Simulation summary

gaseous HfCl3(OMe)⁺, doublet, cation of: trichloro(methoxo)hafnium by ωB97X-D3(BJ) => Hf-Cl distance (center to ligand) 2.280 Å, Hf-O distance 2.142 Å, smallest Cl-Hf-Cl angle 114 degrees, largest Cl-Hf-Cl angle 116 degrees, smallest Cl-Hf-O angle 103 degrees, largest Cl-Hf-O angle 105 degrees
Si(OEt)4 adsorbed on Ge(100)-(2×1), with one H on each dimer atom, coverage 0.78 per nm², intact by RPBE-D3//r²SCAN+rVV10 (remark: not checked against measurements) => adsorption energy (negative if bound) -0.56 eV
dissociative electron attachment to gas-phase SnH3(CF3) yielding SnH2(CF3)⁻ + H by ωB97M-V//ωB97X-D3(BJ) (remark: not checked against measurements) => thermochemical threshold energy at 0 K 0.60 eV
GaAs, As vacancy (V_As), charge +2, spin 1/2, about C3v symmetry, nucleus: As with 4 Ga at 2.45 to 2.46 Å, 6.02 Å from the atom with the most spin, mean of 3 alike by HSE06 hybrid DFT (remark: this charge is never the stable one; the isotropic part lacks core polarization; in a test radical the isotropic part was over 25% off the all-electron value) => principal ⁷⁵As hyperfine value (smallest in size) 6.37 MHz, principal ⁷⁵As hyperfine value (middle in size) 6.54 MHz, principal ⁷⁵As hyperfine value (largest in size) 14.7 MHz
glassy In2O3, O atom (bonded to 4 In at 2.10 to 2.23 Å) (the higher in coupling of 2 such), defect-free, quenched sample 2 by HSE06 on r²SCAN geometries (remark: such values missed their lab check; a learned potential made the glass) => quadrupole coupling C_Q of ¹⁷O 2.48 MHz
gaseous In(OH)3⁺, doublet, cation of: trihydroxoindium by ωB97X-D3(BJ) => zero-point energy 1.008 eV, lowest harmonic wavenumber 80 cm-1, highest harmonic wavenumber 3853 cm-1
ion-pair production in the gas phase (e + GeCl2(CO) → CO⁺ + GeCl2⁻ + e) by B2GP-PLYP-D3(BJ)//ωB97X-D3(BJ) (remark: not checked against measurements) => thermochemical threshold energy at 0 K 12.75 eV
FCO⁺ formation from an isolated (COF)2 molecule (e⁻ + (COF)2 → FCO + FCO⁺ + 2e⁻), parent molecule: oxalyl fluoride by CCSD(T)//ωB97X-D3(BJ) => thermochemical threshold energy at 0 K 12.95 eV